Simulation summary

Q: What does AM05 give for In substituting for Ga (5-fold site) in Ca2Zn4Ga3Al (C222) (1 in 9)?
A: The density of states within about 0.4 eV of the Fermi energy is 0.329 states/eV per atom.

Q: What does r²SCAN+D4 give for P substituting for Se in Cu3AsSe4 (P-43m) (25% P)?
A: The density of states within about 0.4 eV of the Fermi energy is 0.434 states/eV per atom.